DFT results

DFT (r2SCAN) gives tetragonal Ge$_2$Si (I$\bar{4}$m2) (ε$_{biax}$ = +2% in the (001) plane, all other strains zero) a calculated smallest direct gap of 0.558 eV. PBE+D3(BJ) gives monoclinic InGa$_5$N$_6$ (Cm) (under uniaxial strain of +2% in the [100] direction) a calculated band gap of 1.24 eV. DFT (PBE) gives rhombohedral MgInAlO$_4$ (R3m) (under 4.5 GPa pressure) a volume of 11.2 Å³ per atom. rev-vdW-DF2 gives rhombohedral LiAuTaCl$_6$ (R3) a density of 4.785 g/cm³, a mean distance to the nearest neighbour of 2.428 Å, a lattice constant a of 6.421 Å, a lattice constant c of 17.42 Å and a mean distance from the Ta site to its 6 nearest neighbours of 2.408 Å.